{"formula": "wurtzite AlN", "sg": "P63mc", "case": "Ge on Al's site next to Li on Al's site, in its lowest form at each charge", "xc": "DD-r2SCAN", "remark": "the spin is unsure; not checked against measurements", "lowest principal value of the elastic dipole tensor for q = +1, E_F = E_VBM (positive = expansive) [eV]": 2.1, "elastic dipole tensor, middle principal component, q = +1, E_F at VBM, positive if the defect expands the lattice [eV]": 5.4, "maximum eigenvalue of the elastic dipole tensor P_ij for q = +1 and E_F = E_VBM (positive = expansive) [eV]": 11.2}